Simulation summary

BEEF-vdW on rescaled rev-vdW-DF2 geometries gives one oxygen atom incorporated in MnP-type RhSi at the rhodium lattice site 0.5 Å below the (011) surface terminated by silicon (b < a < c setting, O relaxes off-site) (remark: the same calculation in rev-vdW-DF2 missed its lab check on pure metals) a substitutional formation energy E_f (μ_O from gaseous H2O minus H2, μ_Rh from bulk solid Rh) of 1.46 eV and an energy change on moving the impurity to this site from an equivalent site 3.3 Å below the surface of -1.19 eV. DFT-r2SCAN gives an O interstitial neighboring H in an interstitial position in corundum (Al2O3) (charge +1, C1 symmetry, local vibrational mode: the 4th highest of 4, mainly a stretch of O-O) (remark: its lab check passed, but had no case like this) a harmonic vibrational frequency of 1010 cm^-1, a ¹⁸O-labelled mode wavenumber in the harmonic approximation (label replacing the ¹⁶O of the defect) of 983 cm^-1 and a harmonic LVM frequency (¹⁸O instead of ¹⁶O on one atom 1.45 Å away from the defect oxygen) of 984 cm^-1. PBEsol ΔSCF on r2SCAN+rVV10 geometries predicts that a surface N atom (bonded to 3 H and Al; donating an H bond to F, donating an H bond to N; 0.1 Å above the adsorbate-free surface's top heavy atom) beside reacted HF (split into F (with no bond to the surface) and H (on N)) on AlN(10-10) with one NH2 on each surface Al atom and one H on each surface N atom (adsorbed at an areal density of 1.08/nm²) (remark: its lab check passed, but had no case like this; other products may be lower) has a N 1s binding energy (referenced to the vacuum level of the adsorbate-free surface, calibrated to one measured line) of 403.72 eV and a nitrogen 1s core-electron binding energy shift (ΔCEBE) from the same level in the substrate of 2.77 eV. transition-state theory on r2SCAN+rVV10 gives the reaction O-H* + Ru(tmm)(CO)3 → O-Ru(CO)3(tmm·H)* (Ru(tmm)(CO)3 = tricarbonyl(trimethylenemethane)ruthenium) at a full inhibitor layer of pyridine (bound by pyridine + H* → C5H6N*; 1.4 per nm²) on amorphous TiO2 surface with an OH density of 4.1 nm⁻² (1.46 nm² periodic slab, gas held at 10 Pa) (remark: not checked against measurements; a higher saddle may lie on the way; an unconfirmed saddle; one patch of a glass that a learned potential made; the product can fall back, so it assumes a further step that takes 1 s; the reference layer relaxed to a lower form; with estimated vibrations) a log10 of the net rate per site in s⁻¹ at 150 °C, ignoring competing reactions of -9.3, a log10 of the net rate per site in s⁻¹ at 250 °C, ignoring competing reactions of -10.2 and a log10 of the net rate per site in s⁻¹ at 350 °C, ignoring competing reactions of -10.8. DFT-r2SCAN predicts that a Zn atom (bonded to 4 O; 3.77 Å from the defect) at interstitial H (charge -1; as a hydroxyl; nearest metals Ga at 2.3 Å, Zn at 2.5 Å, Ga at 2.7 Å, Ga at 2.8 Å and Zn at 3.0 Å) in InGaZnO4 (amorphous, low density, 4.75 g/cm³) (remark: not checked against measurements; a learned potential made the glass; it may ionize in a larger cell; metals trap two of the electrons, and in HSE06 such forms are almost never as stable as charge +1; includes a lasting rearrangement of the glass; without the cell's charged background, about 0.2 eV higher per unit of positive charge; with the core hole its sign may differ) has a Zn 1s BE shift (initial state only) vs. mean Zn BE of the defect-free film of 0.08 eV and an initial-state Zn 1s core-level shift (CLS) from the same atom's binding energy in the pristine structure of -0.27 eV. DD-PBE0 on r2SCAN+rVV10 geometries predicts that rutile TiO2 with 2 Al_Ti and 1 V_O per 8-f.u. cell (lowest-energy configuration found, (101) film coherently strained to MoO2, space group P1) (remark: not checked against measurements) has a computed band-gap energy of 4.0 eV. a collision-limit estimate on ωB97M(2)//PBE0-D3(BJ) gives the gas-phase reaction TiBr4 → TiBr3 + Br (remark: not checked against measurements) a log10 of the upper-bound first-order rate constant (s⁻¹) in the high-pressure limit at 200 °C of -18.0, a log10 of the upper-bound first-order rate constant (s⁻¹) in the high-pressure limit at 300 °C of -11.8 and a log10 of the upper-bound first-order rate constant (s⁻¹) in the high-pressure limit at 400 °C of -7.5. r2SCAN + a Boltzmann size-effect model predicts that YPd (Cmcm, orthorhombic) (J ⟂ [100] within the (010) surface plane, single crystal, Fuchs-Sondheimer-type diffuse surfaces with p = 0) (remark: not checked against measurements; its bulk resistivity comes from a calculation that missed its lab check) has a ρ_film (5 nm, 295 K) of 17.9 μΩ·cm, a ρ_film (10 nm, 295 K) of 14.6 μΩ·cm and a ρ_film (20 nm, 295 K) of 12.6 μΩ·cm. CCSD(T)//ωB97X-D3(BJ) gives gaseous AlH(SiMe3) (name: hydrido(trimethylsilyl)aluminium) (remark: not checked against measurements; spin-contaminated) an EA_vert of 0.78 eV. DFT-HSE06 predicts that a Cu atom occupying a Si lattice site in sinoite (Si2N2O) (charge -2, spin 1/2, about C1 symmetry, nucleus: O with 1 Si at 1.57 Å and 1 Cu at 1.85 Å, 1.85 Å from the atom with the most spin) has a ¹⁷O isotropic hyperfine coupling constant of -34.2 MHz, an anisotropic part b of the ¹⁷O hyperfine interaction (A∥ = a_iso + 2b) of -9.61 MHz, an e²qQ/h for ¹⁷O of -2.92 MHz, an EFG asymmetry parameter η of 0.70, an atomic spin population (Voronoi partitioning) of 0.052 electrons and a local s-channel spin population (PAW-sphere projection) of 0.004 electrons. ωB97M-V//ωB97X-D3(BJ) predicts that the gas-phase dissociative ionization e⁻ + InMe2(CH2SiMe3) → InMe2 + CH2SiMe3⁺ (rearranged) + 2 e⁻ (remark: not checked against measurements) has a thermodynamic threshold (T = 0 K) of 9.15 eV. DFT-PBEsol gives a supported cluster of 3 iridium atoms on bare β-Mo2N(001) (remark: the same calculation in r2SCAN+rVV10 missed its lab check; reactions weren't searched for, so a lower one may exist) an energy difference E(surface bonds broken) − E(lowest intact form) of -1.38 eV.